DFT results

| Compound | Symmetry | System | Theory | Remark | Result |
|---|---|---|---|---|---|
| Al₂As₅Ga₂In₃Sb₂ | Cm | - | DFT-PBEsol | - | average volume per atom 27 Å^3/atom |
| CaMgP₄Pb₂ | Ama2 | - | AM05 | doubtful: it includes the strain energy of another functional's geometry | ΔHf -0.1 eV/atom |
| ordered Hg₀.₆Zn₀.₄S | R3m | (112̄0) plane strained biaxially by +1% | DFT-HSE06 | - | theoretical band gap 0.9 eV |
| AgCoCu₄Sn₂ | Pmm2 | - | PET-OMat-S (machine-learned potential) | - | average volume per atom 15 Å^3/atom |
| Hf2Ni21C6 | Fm-3m | - | DFT-PBE | - | maximum local spin moment 0.000 Bohr magnetons |
| La2Y3LuO9 | P3m1 | -2.4% uniaxial strain along [0001] | DFT-r2SCAN | - | average Poisson strain 0.639 % |
| BaMnO₈Sb₂ | C2/m | ↑↑↓ spin order | GAM | - | magnetization M 0.1 μ_B/atom |
| Fe₅Pd₄Ru | Cmmm | - | DFT-PBEsol | - | magnetization M 1.4 μ_B/atom |
| AuBiSn | Cm | - | DFT-HSE06 | - | theoretical band gap 0.0 eV |
| Ir₄PdV₅ | P4/mmm | - | optPBE-vdW | - | average volume per atom 14 Å^3/atom |
| BRu₆Sc₂ | Fm3̄m | - | DFT-r2SCAN | - | ΔHf -0.3 eV/atom |
| Fe₈GaP₄ | I4/m | - | MACE-MPA-0 (machine-learned potential) | without LO-TO splitting | top zone-centre optical mode 355 1/cm |
| AgBaBiPdSb | Pma2 | P = 4.5 GPa | PET-OMat-S (machine-learned potential) | - | average volume per atom 25 Å^3/atom |
| GeHfO₄ | Cmmm | - | SevenNet-0+D3(BJ) (machine-learned potential) | - | lowest ω_opt(Γ) (< 0 if imaginary) 129.3 1/cm |
| Ge3SeTe2 | Pmmn | +1% biaxial strain in the (100) plane | DFT-r2SCAN | - | average volume per atom 26 Å^3/atom |
| F₂O₃Pb₂Ti | P4/nmm | - | DFT-r2SCAN | doubtful: two programs disagree under PBEsol | reciprocal of the direction-averaged inverse hole effective mass 1.470 m0 |